Simulation summary

B₂Zr (P6/mmm, no. 191), O bound to the B vacancy, O in 1-fold B coordination
functional: r2SCAN meta-GGA
O vibrational energy ħω (lowest of three modes, frozen host lattice): 41 meV
second-lowest of the three local vibrational mode energies of O (host atoms fixed): 54 meV
vibrational quantum hν of O in a rigid host (stiffest of three modes): 92 meV